Simulation summary

Ni4MgCa2Ge3 (P-4m2) by r²SCAN => 3d-projected local density of states at the Fermi level per eV per calcium atom 0.40, 3d-projected local density of states at the Fermi level per eV per nickel atom 0.67, 4s-projected local density of states at the Fermi level per eV per germanium atom 0.040, 4p-projected local density of states at the Fermi level per eV per germanium atom 0.59
HgLi3 (Fm-3m) by r²SCAN => shear modulus of elasticity 8.6 GPa, Young's modulus 23.3 GPa, Poisson coefficient 0.36, calculated density 5.35 g/cm^3, bulk modulus 27.1 GPa, universal anisotropy index A^U 12
GaMnCu2S4 (I-42m) by r²SCAN => bulk modulus B 78 GPa
VInBeF6 (P1) by r²SCAN+U+rVV10 => absolute value of eQV_zz/h at the indium nucleus 159 MHz, highest NQR transition frequency for In 26.2 MHz, electric field gradient (EFG) Vzz at vanadium nuclei -7.23 ×10²¹ V/m², electric field gradient asymmetry η at the vanadium nucleus 0.29, absolute value of eQV_zz/h at the vanadium nucleus 9.09 MHz, highest NQR transition frequency for V 1.93 MHz
MnBaP2S8 (P-3) by r²SCAN => elastic tensor component C11 86.0 GPa, elastic tensor component C12 16.5 GPa, elastic tensor component C13 18.1 GPa, elastic tensor component C33 51.7 GPa, elastic tensor component C44 27.5 GPa, elastic tensor component C14 6.4 GPa
CrSr2N3 (Cmcm) by r²SCAN => average Bader charge of Sr 1.48 e, average Bader charge of Cr 1.67 e, average Bader charge of N -1.54 e
Hg3SbAsS3 (P21/c) by r²SCAN+rVV10 shifted to the HSE06 gap => computed offset of the absorption onset above the band gap 0.36 eV, threshold energy for direct absorption of 10 per micrometer 2.66 eV, linear absorption coefficient (direct transitions, 589 nm) 0.17 per μm, ideal solar conversion efficiency of a 0.5 micron thick PV cell without phonon-assisted absorption 15.0 %
RaTl2Po2 (R-3m) by r²SCAN+rVV10 => energy above hull (E_hull) 12 meV per atom, cohesive energy Ec 3.08 eV atom⁻¹, calculated density 8.47 g/cm^3, spin-orbit-corrected formation energy per atom -0.744 eV atom⁻¹
ReCoRa2O6 (Fm-3m) by r²SCAN+U => mean Bader basin volume V_Bader of Ra 23.4 Å3, mean Bader basin volume V_Bader of Co 9.6 Å3, mean Bader basin volume V_Bader of Re 9.2 Å3, mean Bader basin volume V_Bader of O 12.2 Å3
Cd4ZnS5 (R3m) by r²SCAN => mean Bader basin volume V_Bader of Cd 20.4 Å3, mean Bader basin volume V_Bader of Zn 14.5 Å3, mean Bader basin volume V_Bader of S 29.2 Å3
Au2CaP (Cm) by r²SCAN => per-atom electron population of the occupied Au(5d) states 9.6, mean energy of the filled gold 5d states measured from the Fermi level -5.06 eV, per-atom electron population of the occupied P(3p) states 4.2, mean energy of the filled phosphorus 3p states measured from the Fermi level -4.45 eV
CuSr2O2Br2 (I4/mmm) by r²SCAN+U+rVV10 => largest magnetic moment from the spin density integrated over an atomic sphere 0.58 Bohr magnetons
In2ZnPd3Zr3 (Amm2) by r²SCAN => distance between the nearest palladium and zinc atoms 2.58 Å, distance between the nearest palladium and indium atoms 2.71 Å, distance between the nearest zirconium and palladium atoms 2.78 Å
CeSbTe (P4/nmm) by r²SCAN+rVV10 => per-atom electron population of the occupied Ce(5d) states 2.1, per-atom electron population of the occupied Ce(4f) states 1.2, mean energy of the filled cerium 4f states measured from the Fermi level -0.33 eV, per-atom electron population of the occupied Sb(5s) states 1.6, mean energy of the filled antimony 5s states measured from the Fermi level -9.16 eV, per-atom electron population of the occupied Sb(5p) states 3.3
HfZnSr2S5 (Cmc21) by r²SCAN => mean Bader basin volume V_Bader of Sr 18.5 Å3, mean Bader basin volume V_Bader of Zn 12.9 Å3, mean Bader basin volume V_Bader of Hf 12.5 Å3, mean Bader basin volume V_Bader of S 28.6 Å3
In3Na2KCl6 (C2/m) by r²SCAN+rVV10 shifted to the HSE06 gap => real part of the refractive index at 589 nm with the electric field 34° off the a axis 2.01, refractive index n along [010] at λ = 589 nm 2.04, refractive index at 50° from [001] at a wavelength of 589 nm 2.04
ordered Rb1.5K0.5ZnPb (Pm) by r²SCAN => enthalpy of formation -0.20 eV atom⁻¹
VNiSbO6 (P-31c) by r²SCAN+U => net magnetization 0.00 μB/atom
SnIn14Mg (Amm2), 119Sn Mössbauer spectrum by r²SCAN => Sn Mössbauer isomer shift with respect to CaSnO3 or SnO2 2.73 mm/s, quadrupole splitting ΔEQ of Sn 0.55 mm/s, electric field gradient (EFG) Vzz at tin nuclei -6.64 ×10²¹ V/m², electric field gradient asymmetry η at the tin nucleus 0.03
LaPd6Te2 (I4mm) by r²SCAN => elastic tensor component C11 118 GPa, elastic tensor component C12 77.5 GPa, elastic tensor component C13 76.6 GPa, elastic tensor component C33 136 GPa, elastic tensor component C44 20.1 GPa, elastic tensor component C66 31.5 GPa
K2LaNb6Cl18 (R-3) by r²SCAN => net magnetization 0.04 μB/atom
ordered MoAs0.5P0.5 (Imm2) by r²SCAN => mean Bader basin volume V_Bader of Mo 14.3 Å3, mean Bader basin volume V_Bader of As 17.0 Å3, mean Bader basin volume V_Bader of P 15.7 Å3
BaZn2Sn2O7 (I4/mmm) by r²SCAN => average Bader charge of Ba 1.59 e, average Bader charge of Zn 1.35 e, average Bader charge of Sn 2.59 e, average Bader charge of O -1.35 e
Zn3PtCa4 (Pmm2) by r²SCAN => average Bader charge of Ca 1.32 e, average Bader charge of Pt -1.94 e, average Bader charge of Zn -1.12 e